DFT results

Task: estimate the r2SCAN+rVV10 result for the reaction SiHCl3(g) → SiHCl2* + Cl* (dissociative adsorption) at two neighbouring rebonded atoms at a step's foot (bare Si and bare Si) on otherwise H-covered Si(001)-2×1 with rebonded SB steps (4.73 nm² cell) (remark: not checked against measurements).
Answer: E_ads of the unreacted molecule (negative = bound) -0.39 eV and ΔE_rxn from the separated reactants to the product -2.48 eV

Q: What does ωB97M-V//r2SCAN+rVV10 give for the reaction O-GaMe2* + H2O → O-GaMe(OH)* + CH4 (co-reactant's ligand exchange; following O-H* + GaMe3 → O-GaMe2* + CH4; the grafted Ga is bonded to one O and one OH of the surface) on α-cristobalite SiO2(101) with single silanols (one OH per surface Si) at 4.9 per nm² (1.63 nm² supercell) (remark: not checked against measurements)?
A: The E_ads of the unreacted molecule (negative = bound) is -0.83 eV, the energy of the separated products relative to the separated reactants is -0.49 eV, the overall reaction energy at the best site found, separated reactants to separated products is -1.07 eV, the ΔE_rxn from the separated reactants to the adsorbed products, prior to desorption is -0.66 eV and the energy needed to release the adsorbed product into the gas phase is 0.18 eV.